Computed values

α-Al2O3 in No. 167, point defect Hg_Al, ground-state structure at each charge state q
functional: DD-r²SCAN
remark: the supercell may bias an open shell's anisotropy; not checked against measurements
slope of the formation energy with tensile biaxial strain in the (001) plane (charge +1, Fermi level at the valence band top): -244 meV/%
slope of the formation energy with tensile strain under uniaxial stress along [100] (charge +1, Fermi level at the valence band top): -86 meV/%

alpha-quartz SiO2 in P3221, interstitial Ir, in its lowest form at each charge
functional: HSE06
remark: the supercell may bias an open shell's anisotropy; not checked against measurements
slope of the formation energy with tensile biaxial strain in the (001) plane (charge 0): -91 meV/%
slope of the formation energy with tensile strain under uniaxial stress along [100] (charge 0, minimum over orientations): -63 meV/%
slope of the formation energy with tensile strain under uniaxial stress along [100] (charge 0, maximum over orientations): -22 meV/%